Computed values

formula  method  remark  log10 k at 100 °C (high-pressure limit, k in cm³ molecule⁻¹ s⁻¹)  log10 k at 200 °C (high-pressure limit, k in cm³ molecule⁻¹ s⁻¹)  log10 k at 300 °C (high-pressure limit, k in cm³ molecule⁻¹ s⁻¹)  log10 k at 400 °C (high-pressure limit, k in cm³ molecule⁻¹ s⁻¹)
protonolysis reaction WOFI3(g) + HI(g) → WOI4(g) + HF(g)  transition-state theory with Eckart tunneling on PBE0-D3(BJ)//ωB97X-D3(BJ)  the same calculation in ωB97M-V missed its lab check on rates  -20.4  -19.1  -18.3  -17.6
formation of B(CH2)(CH3)2 and H2O from B(CH3)3 and OH via gas-phase abstraction  transition-state theory with Eckart tunneling on ωB97M-V//ωB97X-D3(BJ)  -  -12.6  -12.4  -12.3  -12.2